compound	system	method	remark	barrier height ΔE‡ above the adsorbed pre-reaction complex [eV]	ΔE_TS vs. isolated reactants [eV]	backward activation energy E_a,b (adsorbed products as reference) [eV]
α-cristobalite SiO2(101) with 4.9 single silanols per nm²	etch step (*O)3SiH + HF(g) → (*O)3SiF + H2(g) (HF replacing H), 1.63 nm² cell	HSE06-D3(BJ)//r²SCAN+rVV10 with a ωB97M-V cluster correction	r2SCAN+rVV10 missed its lab check on barriers	1.91	1.27	2.73